Computed values

When Au3PS4 (space group P-43m, No. 215) is calculated with DFT (PBEsol), the incompressibility is 82 GPa.
When FeRuSi2 (space group P4/mmm, No. 123) is calculated with DFT-LDA, the alloy formation enthalpy from the Pm-3m parent compounds FeSi and RuSi is 74.01 meV per atom.
We ran r2SCAN meta-GGA on TaZnPtNi (space group I-4m2, No. 119) and found that its density of states N(E) averaged over approximately EF ± 0.2 eV is 0.579 states/eV per atom, its average vF is 3.299 10⁵ m/s, its polarization-averaged intraband plasma energy is 3.742 eV, its free-carrier plasma energy in the ab plane is 4.389 eV, its c-axis Drude plasma frequency is 1.862 eV and its ⟨ρλ⟩ (orientational average) is 14.34 10⁻¹⁶ Ω m².
When tetradymite-type Sb2SeTe2 (space group R-3m) is calculated with r2SCAN+D3(BJ), the min. optical phonon freq. at Γ (imag. as negative) is 44.75 cm^-1.
We ran r2SCAN meta-GGA on AlGaTe2 (space group P4/mmm, No. 123) and found that its density of states N(E) averaged over approximately EF ± 0.4 eV is 0.347 states/eV per atom and its maximum phonon frequency at Γ (simulation cell) is 146.6 cm^-1.
When Zr3Sc2Zn (space group P4/mmm, No. 123) is calculated with DFT-LDA, the atomic volume is 20 A^3/atom.
When Hf2ZrGa3Al6 (space group Fmmm, No. 69) (under an applied pressure of 6 GPa) is calculated with PET-OMat-S (machine-learned potential), the atomic volume is 17 A^3/atom.
When Mg3CdSSeTe2 (space group Cm, No. 8) is calculated with HSE06 hybrid DFT, the calculated minimum direct band gap is 2.395 eV.
We ran CAM-B3LYP on HgZn4SSe4 (space group R3m, No. 160) and found that its calculated band gap Eg is 3.6 eV.
We ran r2SCAN meta-GGA on CaYIr2Ga (space group Imm2, No. 44) (+4.5% shear deformation between [001] and [100]) and found that its mean nearest-neighbor separation is 2.703 Å, its shortest Ir–neighbor distance in the first coordination shell is 2.547 Å and its largest Ir–ligand distance in the first coordination shell is 3.104 Å.
When antimony(V) oxide (space group Fdd2, No. 43) (-2% equibiaxial strain in (001)) is calculated with DFT (PBEsol), the min. optical phonon freq. at Γ (imag. as negative) is 85.24 cm^-1, the average high-frequency dielectric constant is 4.465 and the directionally averaged long-wavelength refractive index is 2.113. In the lab, unstrained Sb2O5 (phase not stated) shows a refractive index of 2 (mean index).
We ran r2SCAN meta-GGA on HfCdGa2 (space group C2/m, No. 12) and found that its a-axis lattice constant is 5.991 Å, its lattice constant b is 5.987 Å, its c is 3.996 Å, its density is 9.971 g/cc, its mean nearest-neighbor separation is 2.908 Å and its mean Cd–neighbor distance (12 nearest neighbors) is 2.939 Å.
We ran PET-OMat-S (machine-learned potential) on Al4As3Sb (space group P3m1, No. 156) and found that its C44 is 29.50 GPa, its Poisson's ratio (Voigt–Reuss–Hill average) is 0.260, its Vickers hardness HV from an empirical formula is 5.167 GPa, its speed of sound (longitudinal, polycrystalline) is 5.301 km/s, its transverse wave speed cT in a polycrystalline solid is 3.019 km/s and its Debye characteristic temperature from elastic data is 341.1 K.
When rock-salt yttrium arsenide is calculated with PET-OMAD-S (machine-learned potential), the incompressibility is 87 GPa.
We ran DFT (PBEsol) on zirconium dioxide (space group Pnma, No. 62) and found that its calculated band gap Eg is 4.1 eV. In experiments on ZrO2 (phase not stated), the band gap is 5.8 eV.
When HfPdAgAl (space group F-43m) (on the lattice of HfPdAgIn) is calculated with DFT-LDA, the density of states N(E) averaged over approximately EF ± 0.2 eV is 0.439 states/eV per atom and the average vF is 5.177 10⁵ m/s.
We ran HSE06 hybrid DFT on BaSr3Cl4I4 (space group I4mm, No. 107) (at the lattice parameters of BaSr3Cl4Br4) and found that its calculated minimum direct band gap is 3.561 eV.
We ran BEEF-vdW on Y3IrZn2 (space group P4/mmm, No. 123) and found that its atomic volume is 22 A^3/atom.
We ran DFT-LDA on MgCu2In (space group Fm-3m, No. 225) (remark: without LO-TO splitting) and found that its highest optical phonon frequency at Γ is 259 cm^-1.
We ran HSE06 hybrid DFT on Pd2PtAl3 (space group P4/mmm, No. 123) and found that its density of states N(E) averaged over approximately EF ± 0.2 eV is 0.257 states/eV per atom, its Voigt–Reuss–Hill shear modulus is 53.07 GPa, its E_Hill is 144.7 GPa, its C11 is 207.4 GPa, its C12 is 166.6 GPa and its C13 is 154.5 GPa.
We ran HSE06 hybrid DFT on Ga3GeCN3 (space group Pm, No. 6) (under an applied pressure of 1.5 GPa) and found that its calculated band gap Eg is 3.3 eV.
We ran HSE06 hybrid DFT on HfIn2Zn (space group I-4m2, No. 119) and found that its C13 is 50.57 GPa, its C33 is 138.4 GPa, its C44 is 47.51 GPa, its Poisson's ratio (Voigt–Reuss–Hill average) is 0.266, its speed of sound (longitudinal, polycrystalline) is 3.982 km/s and its transverse wave speed cT in a polycrystalline solid is 2.248 km/s.
We ran r2SCAN meta-GGA on Al2ZnGeN4 (space group I-4, No. 82) and found that its atomic volume is 11 A^3/atom.
We ran LDA (VWN) on CdI2-type nickel dioxide (+3% shear deformation between [11-20] and [0001]) and found that its calculated minimum direct band gap is 1.152 eV.